Computed values

* amorphous Ga-Zn-O with Ga:Zn = 1:2, O atom (bonded to 1 Ga and 3 Zn; 3.19 Å from the defect) at interstitial H (charge +1; as a hydroxyl; nearest metals Zn at 2.5 Å, Zn at 2.7 Å, Zn at 2.8 Å, Ga at 2.8 Å and Ga at 3.1 Å): LAK on r2SCAN geometries (remark: such values missed their lab check; a learned potential made the glass; includes a lasting rearrangement of the glass; the sign means little, as η is near 1) quadrupole coupling C_Q of ¹⁷O -2.15 MHz
* amorphous In-Ga-Zn-O (In:Ga:Zn = 5:1:3), O atom (bonded to 3 In and 1 Zn; 3.94 Å from the defect) at an O vacancy holding one H (charge +1; as H on metal; the missing O was bonded to 3 In and 1 Zn; nearest metals In at 2.0 Å, In at 2.2 Å, Zn at 2.2 Å, In at 2.7 Å and In at 3.5 Å): HSE06 on r2SCAN geometries (remark: such values missed their lab check; a learned potential made the glass) quadrupole coupling C_Q of ¹⁷O 1.95 MHz
* low-density a-InGaZnO$_4$ model with ρ = 5.53 g·cm⁻³, O atom (bonded to 1 Ga and 2 Zn at 1.82 to 1.94 Å), pristine structure from quench run 6: LAK on r2SCAN geometries (remark: such values missed their lab check; a learned potential made the glass) quadrupole coupling C_Q of ¹⁷O 4.28 MHz
* amorphous In-Ga-Zn-O (In:Ga:Zn = 1:3:6), O atom (bonded to 1 Ga and 2 Zn; 2.62 Å from the defect) at an O vacancy holding one H (charge -1; as H on metal; the missing O was bonded to 1 Ga and 3 Zn; nearest metals Zn at 1.4 Å, Zn at 1.4 Å, Zn at 1.6 Å, Zn at 3.4 Å and Zn at 3.4 Å): HSE06 on r2SCAN geometries (remark: such values missed their lab check; a learned potential made the glass; metals trap two of the electrons, and in HSE06 such forms are almost never as stable as charge +1) quadrupole coupling C_Q of ¹⁷O 5.00 MHz
* amorphous In-Ga-Zn oxide (In:Ga:Zn = 1:3:2), O atom (bonded to 2 In and 2 Ga; 2.46 Å from the defect) at an O vacancy holding one H (charge -1; as H on metal; the missing O was bonded to 1 In, 1 Ga and 2 Zn; nearest metals Zn at 1.4 Å, Ga at 1.6 Å, Zn at 2.3 Å, In at 2.4 Å and Ga at 3.4 Å): r2SCAN (remark: such values missed their lab check; a learned potential made the glass; it may ionize in a larger cell; metals trap two of the electrons, and in HSE06 such forms are almost never as stable as charge +1) quadrupole coupling C_Q of ¹⁷O 2.51 MHz, field-gradient asymmetry η 0.51
* amorphous In-Zn oxide (In:Zn = 1:2), O atom (bonded to 4 Zn; 3.19 Å from the defect) at interstitial H (charge -1; as a hydroxyl; nearest metals Zn at 2.5 Å, Zn at 2.5 Å, Zn at 2.7 Å, In at 2.9 Å and Zn at 3.1 Å): r2SCAN (remark: such values missed their lab check; a learned potential made the glass; it may ionize in a larger cell; metals trap two of the electrons, and in HSE06 such forms are almost never as stable as charge +1; includes a lasting rearrangement of the glass; the sign means little, as η is near 1) quadrupole coupling C_Q of ¹⁷O 1.02 MHz, field-gradient asymmetry η 0.90
* amorphous In-Ga-Zn-O (In:Ga:Zn = 1:1:2), O atom (bonded to 2 In, 1 Ga and 1 Zn at 1.86 to 2.23 Å), pristine structure from quench run 5: r2SCAN (remark: such values missed their lab check; a learned potential made the glass; the sign means little, as η is near 1) quadrupole coupling C_Q of ¹⁷O 2.61 MHz, field-gradient asymmetry η 0.98
* amorphous Ga-Zn oxide (Ga:Zn = 5:1), O atom (bonded to 3 Ga; 3.54 Å from the defect) at an O vacancy holding one H (charge -1; as H on metal; the missing O was bonded to 3 Ga; nearest metals Ga at 1.5 Å, Ga at 1.7 Å, Ga at 2.1 Å, Ga at 3.2 Å and Ga at 3.4 Å): HSE06 on r2SCAN geometries (remark: such values missed their lab check; a learned potential made the glass; metals trap two of the electrons, and in HSE06 such forms are almost never as stable as charge +1) quadrupole coupling C_Q of ¹⁷O 6.45 MHz
* amorphous In-Zn-O with In:Zn = 1:3, O atom (bonded to 1 In and 3 Zn at 1.94 to 2.24 Å), pristine structure from quench run 3: r2SCAN with semicore states (remark: such values missed their lab check; a learned potential made the glass) quadrupole coupling C_Q of ¹⁷O -1.67 MHz
* amorphous Ga-Zn-O with Ga:Zn = 2:1, O atom (bonded to 2 Ga and 2 Zn at 1.91 to 2.07 Å), pristine structure from quench run 2: LAK on r2SCAN geometries (remark: such values missed their lab check; a learned potential made the glass; the sign means little, as η is near 1) quadrupole coupling C_Q of ¹⁷O 2.46 MHz
* non-crystalline Ga$_2$O$_3$, O atom (bonded to 3 Ga; 3.93 Å from the defect) at interstitial H (charge +1; as a hydroxyl; nearest metals Ga at 2.3 Å, Ga at 2.4 Å, Ga at 2.4 Å, Ga at 2.8 Å and Ga at 3.0 Å): HSE06 on r2SCAN geometries (remark: such values missed their lab check; a learned potential made the glass) quadrupole coupling C_Q of ¹⁷O 6.99 MHz
* non-crystalline In$_2$O$_3$, O atom (bonded to 3 In; 2.95 Å from the defect) at an O vacancy holding one H (charge +1; as H on metal; the missing O was bonded to 4 In; nearest metals In at 1.8 Å, In at 2.6 Å, In at 2.6 Å, In at 3.6 Å and In at 3.6 Å): HSE06 on r2SCAN geometries (remark: such values missed their lab check; a learned potential made the glass; includes a lasting rearrangement of the glass) quadrupole coupling C_Q of ¹⁷O 5.62 MHz
* amorphous Ga-Zn oxide (Ga:Zn = 1:5), O atom (neighbours Zn at 1.93 Å (which has 4 O), Zn at 1.95 Å (3 O), Ga at 1.96 Å (4 O), Zn at 1.97 Å (4 O); 2.86 Å from the defect) at an O vacancy (charge +2; the missing O was bonded to 4 Zn; nearest metals Zn at 2.4 Å, Zn at 2.5 Å, Zn at 2.5 Å, Zn at 2.7 Å and Zn at 3.6 Å): HSE06 on r2SCAN geometries (remark: such values missed their lab check; a learned potential made the glass) quadrupole coupling C_Q of ¹⁷O 2.34 MHz, field-gradient asymmetry η 0.42
* amorphous In-Ga-Zn-O (In:Ga:Zn = 5:1:6), O atom (bonded to 1 In and 3 Zn at 1.93 to 2.08 Å), pristine structure from quench run 2: r2SCAN (remark: such values missed their lab check; a learned potential made the glass) quadrupole coupling C_Q of ¹⁷O 2.59 MHz, field-gradient asymmetry η 0.77
* amorphous In-Ga-O with In:Ga = 1:2, O atom (bonded to 1 In and 2 Ga at 1.85 to 2.18 Å), pristine structure from quench run 1: r2SCAN (remark: such values missed their lab check; a learned potential made the glass) quadrupole coupling C_Q of ¹⁷O 4.94 MHz, field-gradient asymmetry η 0.61
* amorphous In-Ga-Zn-O (In:Ga:Zn = 1:2:1), O atom (bonded to 3 Ga; 2.74 Å from the defect) at an O vacancy holding one H (charge +1; as H on metal; the missing O was bonded to 3 Ga; nearest metals Ga at 1.9 Å, Ga at 2.3 Å, Ga at 2.3 Å, Zn at 2.5 Å and Ga at 3.4 Å): LAK on r2SCAN geometries (remark: such values missed their lab check; a learned potential made the glass) quadrupole coupling C_Q of ¹⁷O 5.09 MHz
* amorphous In-Ga-O with In:Ga = 2:1, O atom (bonded to 2 In and 1 Ga; 2.82 Å from the defect) at an O vacancy (charge +2; the missing O was bonded to 2 In and 2 Ga; nearest metals Ga at 2.2 Å, In at 2.6 Å, In at 2.7 Å, Ga at 2.7 Å and Ga at 3.4 Å): LAK on r2SCAN geometries (remark: such values missed their lab check; a learned potential made the glass; the sign means little, as η is near 1) quadrupole coupling C_Q of ¹⁷O 3.38 MHz
* amorphous In-Zn-O with In:Zn = 1:1, O atom (bonded to 4 In; 3.08 Å from the defect) at interstitial H (charge -1; as H on metal; nearest metals Zn at 1.7 Å, In at 1.8 Å, Zn at 2.5 Å, In at 2.8 Å and Zn at 3.3 Å): LAK on r2SCAN geometries (remark: such values missed their lab check; a learned potential made the glass; usually not the lowest form at this charge) quadrupole coupling C_Q of ¹⁷O 2.19 MHz
* amorphous In-Ga-Zn-O (In:Ga:Zn = 3:1:2), O atom (bonded to 2 In, 1 Ga and 1 Zn at 1.82 to 2.31 Å), pristine structure from quench run 5: r2SCAN (remark: such values missed their lab check; a learned potential made the glass) quadrupole coupling C_Q of ¹⁷O 2.96 MHz, field-gradient asymmetry η 0.55
* amorphous In-Ga-Zn-O (In:Ga:Zn = 4:2:3), O atom (bonded to 1 In, 1 Ga and 1 Zn; 3.28 Å from the defect) at an O vacancy holding one H (charge -1; as H on metal; the missing O was bonded to 2 In and 1 Zn; nearest metals In at 1.7 Å, In at 2.1 Å, Zn at 2.1 Å, In at 3.4 Å and In at 3.5 Å): LAK on r2SCAN geometries (remark: such values missed their lab check; a learned potential made the glass; metals trap two of the electrons, and in HSE06 such forms are almost never as stable as charge +1) quadrupole coupling C_Q of ¹⁷O 3.93 MHz
* amorphous In-Ga-Zn oxide (In:Ga:Zn = 2:1:2), O atom (bonded to 2 In and 1 Ga; to 1 In, 1 Ga and 1 Zn without the defect; 2.48 Å from the defect) at interstitial H (charge -1; as H on metal; nearest metals Zn at 1.6 Å, In at 2.1 Å, Zn at 2.5 Å, Ga at 2.5 Å and Zn at 3.2 Å): LAK on r2SCAN geometries (remark: such values missed their lab check; a learned potential made the glass; usually not the lowest form at this charge; includes a lasting rearrangement of the glass) quadrupole coupling C_Q of ¹⁷O -3.88 MHz
* amorphous In-Ga-Zn-O (In:Ga:Zn = 4:1:1), O atom (bonded to 3 In and 1 Ga; 3.23 Å from the defect) at an O vacancy holding one H (charge +1; as H on metal; the missing O was bonded to 3 In and 1 Zn; nearest metals In at 2.0 Å, In at 2.2 Å, Zn at 2.3 Å, In at 2.4 Å and Zn at 3.2 Å): HSE06 on r2SCAN geometries (remark: such values missed their lab check; a learned potential made the glass) quadrupole coupling C_Q of ¹⁷O 2.14 MHz
* amorphous In-Ga-Zn oxide (In:Ga:Zn = 10:1:1), O atom (bonded to 4 In; 3.98 Å from the defect) at interstitial H (charge -1; as H on metal; nearest metals In at 1.9 Å, In at 2.2 Å, In at 2.5 Å, In at 3.4 Å and In at 3.6 Å): LAK on r2SCAN geometries (remark: such values missed their lab check; a learned potential made the glass; usually not the lowest form at this charge; includes a lasting rearrangement of the glass) quadrupole coupling C_Q of ¹⁷O -3.03 MHz
* amorphous In-Ga-O with In:Ga = 3:1, O atom (bonded to 3 In; 3.01 Å from the defect) at interstitial H (charge +1; as a hydroxyl; nearest metals In at 2.5 Å, In at 2.6 Å, In at 2.8 Å, In at 2.9 Å and In at 2.9 Å): LAK on r2SCAN geometries (remark: such values missed their lab check; a learned potential made the glass) quadrupole coupling C_Q of ¹⁷O 4.83 MHz